BaMg2S3 (P-3m1) by DFT (LDA) => hole eff. mass (directional harmonic avg.) 0.429 m_e
ordered Ga0.8Al0.2N (No. 160) by r²SCAN+rVV10 => hole eff. mass (directional harmonic avg.) 0.482 m_e